First-principles data

Q: What does DFT (PBEsol) give for the band of the antisymmetric Hf-Cl stretch of Cl bonded to Hf (2 modes per cell) at the reacting site after the step Si-H* + HfCl4 → Si-HfCl3* + HCl on Si(100)-(2×1), with one H on each dimer atom (1.2 nm² cell) (remark: the product may have lower forms)?
A: The intensity-weighted mean harmonic frequency is 393 1/cm.